Calculated properties

| Compound | Symmetry | Case | Method | Remark | Result |
|---|---|---|---|---|---|
| SiO2 (amorphous, surface OH: 4.1 nm⁻²) | - | band of the symmetric C-H stretch of CH3 bonded to C (the lower in wavenumber of 2 such; one mode per cell) at the reacting site before the step (O)2Hf(NEtMe)2* + H2O → (O)2Hf(NEtMe)(OH)* + HNEtMe (earlier: Hf(NEtMe)4 binds at O-H and loses NEtMe as HNEtMe, then the grafted group loses NEtMe as HNEtMe to another O-H), A_cell = 1.5 nm² | PBEsol | such values missed their lab check in r2SCAN+rVV10; one small patch, and a learned potential made the glass | harmonic vibrational frequency 2921 1/cm |
| 4H-silicon carbide | - | C-Mg pair (C_Si–Mg_Si), 4H polytype, charge +1, Cs symmetry, local vibrational mode: the 4th highest of 4, mostly of atoms other than the defect's C, in a phonon gap | r2SCAN | its lab check passed, but had no case like this; the ground state's spin is unsure | harmonic frequency 658 1/cm; harmonic vibrational wavenumber after ¹²C → ¹³C isotopic substitution of the defect's C 657 1/cm |
| bare Ru(0001) surface | - | band of the scissor of CH2 bonded to C and three Ru (one mode per cell) at the reacting site before the step ZnEt* → Zn* + Et* (earlier: ZnEt2 dissociates at its bond to Et), A_cell = 1.0 nm² | PBEsol | such values missed their lab check in r2SCAN+rVV10 | harmonic vibrational frequency 1063 1/cm |
| hydroxyl-terminated monoclinic HfO2(-111) with 2.3 terminal and 2.3 bridged OH per nm² | - | band of the O-H stretch of hydrogen-bonded OH bonded to three Hf (one mode per cell) at the reacting site after the step O-H* + O-MoO2Cl* → (O)2MoO2* + HCl (earlier: MoO2Cl2 binds at O-H and loses Cl as HCl), A_cell = 1.3 nm² | r2SCAN+rVV10 | such values missed their lab check in r2SCAN+rVV10; other bonds also changed, which the equation doesn't show; the product may have lower forms | harmonic vibrational frequency 3619 1/cm; harmonic frequency with H replaced by D 2634 1/cm |
| β-Si3N4(0001) (NH2: 6.0 nm⁻², NH: 6.0 nm⁻²) | - | band of the skeletal bend at CH bonded to two C and Ru (mixed with the skeletal bend at Ru bonded to six C and N; skeletal bend at C bonded to O and Ru; the lower in wavenumber of 2 such; 2 modes per cell) at the reacting site after the step Ru(chd)(CO)3 → Ru(chd)(CO)2* + CO (chd = 1,3-cyclohexadiene), A_cell = 1.5 nm² | rev-vdW-DF2 | such values missed their lab check in r2SCAN+rVV10; the product may have lower forms | intensity-weighted band centre (harmonic) 527 1/cm |
| bare Rh(111) | - | band of the Rh-O stretch of O bonded to Mo and Rh (2 modes per cell) at the reacting site before the step MoO2Cl* → MoO2* + Cl* (earlier: MoO2Cl2 dissociates at its bond to Cl), 1.0 nm² cell | r2SCAN+rVV10 | such values missed their lab check in r2SCAN+rVV10 | intensity-weighted band centre (harmonic) 373 1/cm |
| InGaZnO4 (amorphous, surface OH: 6.9 nm⁻²) | - | band of the bend of OH bonded to Ga (the higher in wavenumber of 2 such; one mode per cell) at the reacting site after the step O-H* + O-AlMe2* → (O)2AlMe* + CH4 (earlier: AlMe3 monomer binds at O-H and loses Me as CH4), A_cell = 1.2 nm² | rev-vdW-DF2 | such values missed their lab check in r2SCAN+rVV10; one small patch, and a learned potential made the glass; the product may have lower forms | harmonic vibrational frequency 846 1/cm |
| wurtzite GaN | P63mc | B on Ga's site next to S on N's site, charge +1, Cs symmetry, local vibrational mode: the 7th highest of 8, mostly of atoms other than the defect's B, in a phonon gap | r2SCAN | its lab check passed, but had no case like this | harmonic frequency 396 1/cm; harmonic LVM frequency for ¹⁰B instead of ¹¹B at the defect B site 397 1/cm; harmonic vibrational wavenumber after ³²S → ³⁴S substitution of one S atom 2.09 Å from the B of the defect 388 1/cm |
| α-alumina | R-3c | C-N pair (C_O–N_O), charge +2, C1 symmetry, local vibrational mode: the highest of 2, shared by the defect's C and N | PBEsol at r2SCAN's lattice | its lab check passed, but had no case like this | harmonic frequency 1127 1/cm |
| monoclinic zirconia | - | Ge-Si pair (Ge_Zr–Si_Zr), charge +1, C1 symmetry, local vibrational mode: the 3rd highest of 3 | HSE06 at r2SCAN's lattice | its lab check passed, but had no case like this; may lie within the host's longitudinal optical band | harmonic frequency 842 1/cm |
| bare Cu(111) surface | - | band of the umbrella of CH3 bonded to N (mixed with the antisymmetric deformation of CH3 bonded to Si; 2 modes per cell) at the reacting site after the step SiMe3(NMe2) → SiMe3* + NMe2*, A_cell = 0.9 nm² | r2SCAN+rVV10 | such values missed their lab check in r2SCAN+rVV10; the product may have lower forms | intensity-weighted band centre (harmonic) 1437 1/cm; harmonic frequency with H replaced by D 1094 1/cm |
| Cl/Si(001)-(2×1) (fully covered apart from the reacting sites) | - | band of the bend of SiH bonded to two Cl and Si (the lower in wavenumber of 2 such; one mode per cell) at the reacting site after the step SiHCl3(g) → SiHCl2* + Cl* (at the two atoms of one dimer (bare Si and bare Si)), A_cell = 2.4 nm² | rev-vdW-DF2 | the product may have lower forms | harmonic vibrational frequency 725 1/cm |